The (10-10) surface of NiCu5 (space group P-3m1) (6.5 Å film) was studied in r2SCAN+rVV10, where its calculated band gap equals 0.00 eV. Within DFT (PBEsol), AgCuGa2Te3Se (space group P1) is found to have a bulk modulus B of 55 GPa. A (110)-oriented surface of Ge$_{4}$C (space group C2/m) (t$_{film}$ = 14.4 Å) was studied in DFT (PBEsol), where its E$_{vac}$ − E$_{CBM}$ equals 4.36 eV. Within DFT (r2SCAN), Ba$_{2}$HgAsBi (space group Cmc2$_{1}$) (remark: without LO-TO splitting) is found to have a top zone-centre optical mode of 147 cm⁻¹. Within DFT (LDA), a (010)-oriented surface of Mg$_{3}$ZnO$_{4}$ (space group Cm) (t$_{film}$ = 6.6 Å) is found to have an E$_{vac}$ − E$_{VBM}$ of 5.81 eV. The point defect Si$_{\mathrm{C}}$ (next to 1 Hf and 5 Ti) in Hf$_{2}$Ti$_{3}$C$_{4}$ (space group C2/m) (1 of 12 replaced) was studied in DFT (r2SCAN), where its energy of substitution equals 3.09 eV. Within DFT (r2SCAN), Ca2MgCoRh (space group C2/c) (remark: doubtful: the cell and its end members may not have kept one structure) is found to have a ΔH$_{mix}$ relative to Ca$_{2}$MgRh$_{2}$ (Immm) and Ca$_{2}$MgCo$_{2}$ (Immm) of -20.68 meV atom⁻¹. Within SevenNet-0 (machine-learned potential), the point defect Na$_{\mathrm{Li}}$ in LiSr$_{3}$NbO$_{6}$ (space group R$\bar{3}$c) (1 of 4 replaced) is found to have an energy of substitution of 0.43 eV. Within MS1, LiAgMn$_{2}$TiSe$_{6}$ (space group P312) (remark: doubtful: it includes the strain energy of another functional's geometry) is found to have a formation energy from the elements of -0.76 eV/atom. Within PET-OMAD-S (machine-learned potential), the (110) surface of AuCu8 (space group I4/mmm) (10.9 Å film) is found to have a surface formation energy of 1.94 J/m². The (001) surface of AgCuSb (space group P4/nmm) (12.6 Å film) was studied in WC (remark: doubtful: it includes the strain energy of another functional's geometry), where its surface formation energy equals 0.57 J/m². Within DFT (r2SCAN), a (11$\bar{2}$0)-oriented surface of RhPd$_{2}$In$_{6}$ (space group P$\bar{3}$m1) (t$_{film}$ = 6.7 Å) (remark: doubtful) is found to have a D(E) averaged from about 0.2 eV below to about 0.2 eV above E$_{F}$ of 0.492 states/eV per atom.